Simulation summary

With WC, we obtain for Mg2CdAs2O8 (space group P-1) (remark: doubtful: it includes the strain energy of another functional's geometry) an E_f of -1.75 eV/atom.

Calculations on In2GaAlSb4 (space group Amm2) ((001) biaxial strain, ε = +0.5%) with MACE-MPA-0 (machine-learned potential) yield a strain energy E_s of 0.275 meV/atom and an average in-plane stress (tensile positive) of 0.267 GPa.

With r²SCAN, we obtain for Tl3WO3F3 (space group R3) (at 2 GPa) a mean atomic volume of 17.5 A^3/atom.

Calculations on WPt4 (space group I4/m) with r²SCAN yield a lattice parameter along the a axis of 6.253 Å, a unit-cell parameter c of 3.907 Å, a ρ_calc of 20.96 g/cm³ and a mean nearest-neighbour distance of 2.743 Å.

Calculations on Ge4Se3Te (space group R3m) with r²SCAN yield a mean atomic volume of 27.5 A^3/atom.

Calculations on Rb2LiPF6 (space group Fm-3m) with HSE06+BSE yield an E_B of the lowest-lying direct exciton of 1.334 eV, an excitation energy of the lowest-lying bright excitonic state of 4.316 eV and a refractive index n at 589 nm with electron-hole interaction of 1.746.

With RS-DDH, we obtain for NiO (space group R-3m) (+1.5% uniaxial strain along [1-100]) a magnetization M of 0.00 Bohr magnetons per atom.

With HSE06, we obtain for Ca2Mg2SiGe (space group Pmc21) a lattice parameter along the a axis of 4.436 Å, a unit cell dimension b of 8.324 Å, a unit-cell parameter c of 7.492 Å, a ρ_calc of 2.755 g/cm³ and a mean nearest-neighbour distance of 2.864 Å.

With HSE06, we obtain for AuAlTi2O6 (space group P4/mmm) (at 6 GPa) a mean atomic volume of 10.6 A^3/atom.

Experimentally, HfTe2 (P-3m1) has a = 3.949, c = 6.651 Å (octahedral coordination). With r2SCAN+D3(BJ), we obtain for 1T-HfTe2 a lattice parameter along the a axis of 3.967 Å, a unit-cell parameter c of 6.758 Å, a ρ_calc of 7.820 g/cm³, a mean nearest-neighbour distance of 2.878 Å, a shortest Hf–neighbor distance in the first coordination shell of 2.878 Å and a longest Hf bond length in the first coordination shell of 2.878 Å.

Calculations on ZrPd5Ga (space group P4/mmm) (+2% uniaxial strain along [001]) with HISS yield a DOS within ~0.2 eV of E_F of 0.138 states/eV per atom, a strain energy E_s of 3.159 meV/atom and a uniaxial stress (+ tensile, − compressive) of 2.988 GPa.

With HISS, we obtain for TaRuFeAl (space group F-43m) a mean atomic volume of 13.5 A^3/atom.

Calculations on C6Cl4S6Ru2 (space group C2/m) (at 2 GPa) with LDA yield a calculated lowest direct band-gap energy E_dir of 1.836 eV.

Calculations on CsInZnSe2 (space group Cmme) with HSE06 yield a calculated electronic band gap of 0.52 eV.

With HSE06, we obtain for RuC (space group Immm) (at the lattice parameters of RuB) a DOS within ~0.2 eV of E_F of 0.596 states/eV per atom and an avg. Fermi velocity v_F of 4.614 10⁵ m/s.

With PBEsol, we obtain for MoCo3Si4 (space group R3) a DOS within ~0.2 eV of E_F of 0.747 states/eV per atom.

Calculations on Na2SrCdSb2 (space group P-4m2) with PET-OMAD-S (machine-learned potential) yield an E_f of -0.48 eV/atom.

With PBEsol, we obtain for Ce2AgAuSi2 (space group P3m1) (-4.5% [1-100] uniaxial strain) a lattice parameter along the a axis of 4.183 Å, a unit-cell parameter c of 8.105 Å, a ρ_calc of 8.459 g/cm³, a mean nearest-neighbour distance of 2.640 Å, a shortest Au–neighbor distance in the first coordination shell of 2.429 Å and a longest Au bond length in the first coordination shell of 2.465 Å.

With HSE06, we obtain for PuO (space group R-3m) (+1.6% [1-100] uniaxial strain) (remark: doubtful: the cells may be in different spin or electronic states, so their differences needn't come from the stated change) a DOS within ~0.4 eV of E_F of 0.238 states/eV per atom and a largest local spin magnetic moment μ_spin of 4.498 μB.

With r²SCAN, we obtain for AgH (space group P6_3mc) a mean atomic volume of 11.3 A^3/atom.

With PET-OMat-S (machine-learned potential), we obtain for CeCoAs2 (space group P4/nmm) a mean atomic volume of 19.0 A^3/atom.

With PBEsol, we obtain for BaSrNi2Zn2Ge4 (space group C222) a DOS within ~0.2 eV of E_F of 0.491 states/eV per atom.

Calculations on Na2AgAuTe2 (space group Ama2) with PET-OMat-S (machine-learned potential) yield an E_f of -0.53 eV/atom.

With r²SCAN, we obtain for Sc4FeZnAlGa (space group R3m) a mean atomic volume of 17.8 A^3/atom.